Cl at the Σ11 (332)[1$\bar{1}$0] symmetric tilt grain boundary of fcc Cu (solute on the roomiest Cu site, 1.20 nm² of boundary per solute atom) was studied in DFT (r2SCAN) (remark: this method missed its lab check), where its E$_{seg}$ relative to a substitutional site in bulk Cu (negative if bound) equals -0.96 eV.